Simulation summary

When Nb5Se4 (I4/m, tetragonal) ((110) plane strained biaxially by +2%) is calculated with WC, the electronic density of states near the Fermi level (within about 0.2 eV) is 0.568 states/eV per atom.
We ran HSE on BaSr2AlO4F (I4/mcm, tetragonal) ((110) plane strained biaxially by -2.4%) and found that its strain perpendicular to the (110) plane is 1.745 %.